1. Li$_6$Mn$_2$O$_5$F$_3$ in Cc, No. 9: DFT-HSE06 theoretical direct gap E$_g$^dir 2.81 eV, theoretical density 3.54 g cm⁻³, energy relative to the most stable decomposition products 65 meV/atom
2. RbKBa$_5$MgFe$_4$W$_2$O$_{19}$ in P6$_3$mc, No. 186: DFT-HSE06 theoretical direct gap E$_g$^dir 3.45 eV
3. Li$_4$NbO$_5$ in P-1, No. 2: DFT-HSE06 theoretical direct gap E$_g$^dir 2.52 eV, theoretical density 3.56 g cm⁻³, energy relative to the most stable decomposition products 121 meV/atom
4. NiSiO$_4$ in P-1, No. 2: r2SCAN+U theoretical direct gap E$_g$^dir 1.96 eV
5. tetragonal scheelite bismuth vanadate in I4$_1$/a, No. 88: DFT-HSE06 theoretical direct gap E$_g$^dir 3.37 eV, theoretical band gap including spin-orbit coupling 3.10 eV
6. BaGeO2 in P-1: DFT-HSE06 theoretical direct gap E$_g$^dir 0.50 eV, theoretical density 5.43 g cm⁻³
7. ZnGa$_2$SiS$_6$ in P2, No. 3, NM calculation: r2SCAN+rVV10 theoretical direct gap E$_g$^dir 1.81 eV
8. MoSbO$_5$ in P-1, No. 2: HSE06+D3 theoretical direct gap E$_g$^dir 2.20 eV, theoretical density 5.71 g cm⁻³
9. Zr$_2$TiO$_6$ in I4$_1$/amd, No. 141: DFT-HSE06 theoretical direct gap E$_g$^dir 3.99 eV
10. FeNbO2F4 in P21/c: r2SCAN+U+rVV10 theoretical direct gap E$_g$^dir 3.24 eV
11. Ca$_2$FeNbO$_6$ in P2$_1$/c, No. 14: DFT-HSE06 theoretical direct gap E$_g$^dir 3.59 eV
12. GaGeAs$_2$ in Cm, No. 8: DFT-HSE06 theoretical direct gap E$_g$^dir 1.33 eV
13. ZnAl3O5 in C2/c: DFT-r2SCAN theoretical direct gap E$_g$^dir 0.84 eV
14. SrBiCl$_5$ in Pca2$_1$, No. 29, NM calculation: r2SCAN+rVV10 theoretical direct gap E$_g$^dir 3.72 eV
15. LiOsO$_4$ in I-4m2, No. 119: DFT-HSE06 theoretical direct gap E$_g$^dir 1.95 eV
16. Ta2MoS8 in Pban: DFT-HSE06 theoretical direct gap E$_g$^dir 1.19 eV, theoretical band gap including spin-orbit coupling 1.04 eV
17. K$_6$MnGa$_3$O$_8$(OH)$_4$F$_2$ in P1, No. 1: DFT-HSE06 theoretical direct gap E$_g$^dir 2.02 eV, theoretical band gap including spin-orbit coupling 1.93 eV
18. SrBiNbO$_5$ in P2$_1$/c, No. 14: DFT-r2SCAN theoretical direct gap E$_g$^dir 3.32 eV
19. PdTe$_6$O$_{13}$ in P-1, No. 2, NM calculation: HSE06+D3 theoretical direct gap E$_g$^dir 2.31 eV, theoretical density 6.20 g cm⁻³
20. W$_2$S$_5$ in P1, No. 1: r2SCAN+rVV10 theoretical direct gap E$_g$^dir 1.52 eV
21. Hg$_3$AsSe$_4$Br in P6$_3$mc, No. 186: r2SCAN+rVV10 theoretical direct gap E$_g$^dir 1.66 eV
22. Li4AgO3 in Pmmm: DFT-HSE06 theoretical direct gap E$_g$^dir 2.31 eV, theoretical density 3.90 g cm⁻³, energy relative to the most stable decomposition products 71 meV/atom
23. SrCr3Si in P4/nmm: DFT-r2SCAN theoretical direct gap E$_g$^dir 0.25 eV
24. MnTi2GeO6 in P-31m: r2SCAN+U theoretical direct gap E$_g$^dir 1.65 eV
25. NbVO$_5$ in C2/m, No. 12: DFT-r2SCAN theoretical direct gap E$_g$^dir 2.30 eV
26. RbMnP in P4/nmm, No. 129: DFT-HSE06 theoretical direct gap E$_g$^dir 1.94 eV
27. Be$_4$Ga$_2$Ge$_3$SiN$_{10}$ in C2, No. 5: r2SCANh theoretical direct gap E$_g$^dir 4.45 eV, theoretical density 4.98 g cm⁻³, energy relative to the most stable decomposition products 29 meV/atom
28. lithium aluminum hydride in Cmmm, No. 65: r2SCANh theoretical direct gap E$_g$^dir 5.11 eV, theoretical density 1.23 g cm⁻³, energy relative to the most stable decomposition products 9 meV/atom; vs measured: LiAlH4 (P21/c): density 917 kg/m³, or 0.917 g/cm³ (298 K)
29. K$_3$SrF$_5$ in Cmcm, No. 63: DFT-r2SCAN theoretical direct gap E$_g$^dir 6.05 eV
30. TiW$_2$O$_6$ in P4$_2$/mnm, No. 136: r2SCAN+U theoretical direct gap E$_g$^dir 0.94 eV
31. AsSe$_2$ in P2$_1$, No. 4: r2SCAN+rVV10 theoretical direct gap E$_g$^dir 1.31 eV
32. CoCrF$_7$ in I4/m, No. 87: r2SCAN+U+rVV10 theoretical direct gap E$_g$^dir 1.55 eV